First-principles data

## monoclinic HfO2 (space group P21/c), Co at the Hf position, charge 0, spin 5/2, about C1 symmetry, nucleus: Hf with 7 O at 2.04 to 2.24 Å, 3.78 Å from the atom with the most spin
HSE06 results
remark: hardly checked against measurements for such a metal; a lower, rearranged state exists; the isotropic part lacks core polarization
Hf-177 isotropic HFCC: 4.73 MHz
¹⁷⁷Hf anisotropic hyperfine parameter b (A∥ = a + 2b): 0.50 MHz

## hafnium zirconium oxide (HfZrO4) (space group Pc), hafnium–oxygen divacancy, polar orthorhombic phase, Hf and Zr in alternate (001) planes, charge -1, spin 1/2, on the O site with 2 Hf and 1 Zr at a mean 2.11 Å, about C1 symmetry, nucleus: Hf with 8 O at 2.05 to 2.70 Å, 2.7 Å from the atom with the most spin
DD-PBE0 on HSE06 geometries results
remark: this charge is never the stable one; the isotropic part lacks core polarization
Hf-177 isotropic HFCC: -8.16 MHz
¹⁷⁷Hf anisotropic hyperfine parameter b (A∥ = a + 2b): -0.39 MHz

## hafnon (HfO4Si), vacant Si site, charge -2, spin 1, about C2 symmetry, nucleus: Hf with 8 O at 1.93 to 2.37 Å, 4.42 Å from the atom with the most spin, mean of 2 alike
DD-PBE0 on HSE06 geometries results
remark: this charge is never the stable one; the isotropic part lacks core polarization
Hf-177 isotropic HFCC: 2.80 MHz
¹⁷⁷Hf anisotropic hyperfine parameter b (A∥ = a + 2b): 0.35 MHz